DFT results

Q: What does r2SCAN+rVV10 give for TiZrSnS<sub>6</sub> (R-3, no. 148) (R-3 order with 100% unlike pairs)?
A: The E<sub>form</sub> is -1.28 eV atom⁻¹.

Task: estimate the MACE-MPA-0 (machine-learned potential) result for Sr<sub>3</sub>Al<sub>2</sub>O<sub>6</sub> (tristrontium aluminate) (R-3c, no. 167).
Answer: E<sub>form</sub> -2.89 eV atom⁻¹
As measured, Sr3Al2O6 (Pa-3) has a formation enthalpy of -3544.7 kJ/mol (298 K).

Task: estimate the LDA result for Ru<sub>2</sub>Ni<sub>3</sub> (Immm, no. 71) (remark: doubtful: it includes the strain energy of another functional's geometry).
Answer: E<sub>form</sub> 0.13 eV atom⁻¹

Task: estimate the LDA result for CsInHgSe<sub>2</sub> (Cmme, no. 67) (remark: doubtful: it includes the strain energy of another functional's geometry).
Answer: E<sub>form</sub> -0.41 eV atom⁻¹

Q: What does vdW-DF give for Ta<sub>4</sub>Nb<sub>3</sub>W (P4/mmm, no. 123) (remark: doubtful: it includes the strain energy of another functional's geometry)?
A: The E<sub>form</sub> is -0.01 eV atom⁻¹.

Task: estimate the vdW-DF-cx result for CuMn<sub>2</sub>NbO<sub>6</sub> (R3, no. 146) (remark: doubtful: it includes the strain energy of another functional's geometry).
Answer: E<sub>form</sub> -1.97 eV atom⁻¹

Task: estimate the SevenNet-l3i5 (machine-learned potential) result for Rh<sub>2</sub>CoSb (I4/mmm, no. 139).
Answer: E<sub>form</sub> -0.21 eV atom⁻¹

Q: What does r²SCAN give for NbTaCo<sub>3</sub>Ir (R3m, no. 160) (remark: doubtful)?
A: The E<sub>form</sub> is -0.25 eV atom⁻¹.

Q: What does PBEsol give for Ti<sub>2</sub>VRuN<sub>4</sub> (P-6m2, no. 187)?
A: The E<sub>form</sub> is -0.99 eV atom⁻¹.

Q: What does optB88-vdW give for TaW<sub>3</sub>Se<sub>8</sub> (Pmm2, no. 25) (remark: doubtful: it includes the strain energy of another functional's geometry)?
A: The E<sub>form</sub> is -0.59 eV atom⁻¹.

Q: What does PBEsol give for RbKBa<sub>2</sub>P<sub>2</sub> (P-4m2, no. 115)?
A: The E<sub>form</sub> is -0.66 eV atom⁻¹.

Q: What does MACE-MPA-0 (machine-learned potential) give for 4H-NbSe2 (P-6m2) (remark: doubtful: it includes the strain energy of another functional's geometry)?
A: The E<sub>form</sub> is -0.86 eV atom⁻¹.